formula & symmetry & theory & remark & bulk modulus K [GPa] \\
\hline
SnPt$_{3}$Ge$_{2}$ & No. 191 & PET-OMat-S (machine-learned potential) & doubtful: it relaxed to a cell whose proportions differ from the given one's by over 8% & 137 \\